HfSnMoS6, sheet by revPBE (remark: doubtful: it includes the strain energy of another functional's geometry) → ΔE_mix vs. isostructural 2D HfSn₂S₆ and 2D HfMo₂S₆ 19.93 meV atom⁻¹